K2ZrV2O8 (P-3) / DFT (r2SCAN) / V–O nearest-neighbor distance 1.65 Å / Zr–O nearest-neighbor distance 2.09 Å / K–O nearest-neighbor distance 2.64 Å
NaTlCa2Cl6 (R3) / r²SCAN+rVV10 / distance to the convex hull 33 meV atom⁻¹ / crystal binding energy relative to isolated atoms 3.91 eV/atom / ρ_calc 3.10 g cm⁻³ / formation energy with SOC -2.317 eV/atom
Na2LiVCl6 (R3) / r²SCAN+U / Curie point Tc 2.6 K / TMF 3.5 K / TCW 3.5 K / spin-wave bandwidth 1.4 meV / spin-wave stiffness coefficient 6.3 meV Å² / Aex 0.02 pJ/m
V4CrFe (P4/mmm) / DFT (r2SCAN) / ⟨V_Bader⟩(V) 11.8 Å³ / ⟨V_Bader⟩(Cr) 13.7 Å³ / ⟨V_Bader⟩(Fe) 14.7 Å³
Y5Au2Sn (I4/mcm) / DFT (r2SCAN) / Y–Au nearest-neighbor distance 3.01 Å / Y–Sn nearest-neighbor distance 3.32 Å
Ru-1212 (Sr2GdCu2RuO8) (P4/mmm) / r²SCAN+U / principal component of the electric field gradient at the ruthenium site -13.0 ×10²¹ V/m² / EFG asymmetry parameter η at the Ru site 0.00 / magnitude of the Ru quadrupole coupling constant 145 MHz / highest-frequency Ru NQR line 43.5 MHz
Mg2WPt9 (P4/mmm) / DFT (r2SCAN) / electronic density of states at the Fermi level N(EF) 0.60 per eV per atom
LuYO3 (C2) / DFT (r2SCAN) / ⟨V_Bader⟩(Lu) 12.4 Å³ / ⟨V_Bader⟩(Y) 12.8 Å³ / ⟨V_Bader⟩(O) 15.6 Å³